DFT results

| Compound | Symmetry | Functional | Lowest optical phonon at the zone centre (negative if imaginary) [cm⁻¹] |
|---|---|---|---|
| Ni3Sb | Pm-3m | PBEsol | 149.6 |